HSE run on wurtzite GaN (P63mc), Fe on Ga's site next to a vacancy of N, net spin 4 μB at charge +2 and 5 μB at charge +1 (remark: such values missed their lab check) finished: energy released on relaxing charge state +2 from the equilibrium geometry of charge state +1 to its own = 0.92 eV, Huang–Rhys factor for lattice relaxation after the charge-state change +1 → +2, evaluated in charge state +2 = 57, ħω_eff, charge state q = +2, along the +2/+1 configuration coordinate = 14 meV, energy released on relaxing charge state +1 from the equilibrium geometry of charge state +2 to its own = 1.05 eV, Huang–Rhys factor for lattice relaxation after the charge-state change +2 → +1, evaluated in charge state +1 = 45, ħω_eff, charge state q = +1, along the +2/+1 configuration coordinate = 21 meV
r²SCAN run on aluminium arsenide, vanadium dopant on an aluminum site, total magnetic moment 2 μB for q = 0 and 3 μB for q = -1 (remark: such values missed their lab check) finished: energy released on relaxing charge state 0 from the equilibrium geometry of charge state -1 to its own = 0.19 eV, Huang–Rhys factor for lattice relaxation after the charge-state change -1 → 0, evaluated in charge state 0 = 10, ħω_eff, charge state q = 0, along the 0/-1 configuration coordinate = 17 meV, energy released on relaxing charge state -1 from the equilibrium geometry of charge state 0 to its own = 0.17 eV, Huang–Rhys factor for lattice relaxation after the charge-state change 0 → -1, evaluated in charge state -1 = 9.3, ħω_eff, charge state q = -1, along the 0/-1 configuration coordinate = 16 meV